Simulation summary

We ran DFT (r2SCAN) on a complex of titanium substituting for aluminum and the hydrogen interstitial in w-AlN (μ$_{tot}$(q = 0) = 0 μB, μ$_{tot}$(q = -1) = 1 μB) (remark: such values missed their lab check) and found that its E(q = 0, R$_{eq}$ of q = -1) − E(q = 0, R$_{eq}$ of q = 0) is 0.72 eV, its S (q = 0, from the q = -1 geometry) is 8.4, its effective vibrational quantum ħΩ at charge 0 along the generalized coordinate Q between charge states 0 and -1 is 78 meV, its E(q = -1, R$_{eq}$ of q = 0) − E(q = -1, R$_{eq}$ of q = -1) is 0.71 eV, its S (q = -1, from the q = 0 geometry) is 8.6 and its effective vibrational quantum ħΩ at charge -1 along the generalized coordinate Q between charge states 0 and -1 is 75 meV.

We ran DFT (r2SCAN) on interstitial O in HfZrO4 (Pc) (net spin 0 μB at charge +2 and 1 μB at charge +1, in a metastable form at charge +1) (remark: one charge is never the lowest (negative U); from an extrapolated curve; such values missed their lab check) and found that its E(q = +2, R$_{eq}$ of q = +1) − E(q = +2, R$_{eq}$ of q = +2) is 4.36 eV and its S (q = +2, from the q = +1 geometry) is 68.

When germanium substituting for zinc in zinc blende ZnSe (F-43m) (μ$_{tot}$(q = +1) = 1 μB, μ$_{tot}$(q = 0) = 0 μB) is calculated with HISS (remark: such values missed their lab check), the E(q = +1, R$_{eq}$ of q = 0) − E(q = +1, R$_{eq}$ of q = +1) is 0.46 eV, the S (q = +1, from the q = 0 geometry) is 22, the effective vibrational quantum ħΩ at charge +1 along the generalized coordinate Q between charge states +1 and 0 is 20 meV, the E(q = 0, R$_{eq}$ of q = +1) − E(q = 0, R$_{eq}$ of q = 0) is 0.51 eV, the S (q = 0, from the q = +1 geometry) is 25 and the effective vibrational quantum ħΩ at charge 0 along the generalized coordinate Q between charge states +1 and 0 is 20 meV.

We ran DFT (r2SCAN) on interstitial Fe in α-Al2O3 (R-3c) (net spin 1 μB at charge +3 and 0 μB at charge +2) (remark: the spin is unsure; a lower electronic state was found; such values missed their lab check) and found that its E(q = +3, R$_{eq}$ of q = +2) − E(q = +3, R$_{eq}$ of q = +3) is 1.07 eV, its S (q = +3, from the q = +2 geometry) is 13, its effective vibrational quantum ħΩ at charge +3 along the generalized coordinate Q between charge states +3 and +2 is 75 meV, its E(q = +2, R$_{eq}$ of q = +3) − E(q = +2, R$_{eq}$ of q = +2) is 1.10 eV, its S (q = +2, from the q = +3 geometry) is 13 and its effective vibrational quantum ħΩ at charge +2 along the generalized coordinate Q between charge states +3 and +2 is 77 meV.